Simulation summary

Within r²SCAN, Zr2CrMgN4 [I4/mmm] is found to have a density of 5.92 g/cm3, an atomization energy per atom of 5.94 eV per atom and an electronic DOS g(EF) of 0.207 per eV per atom.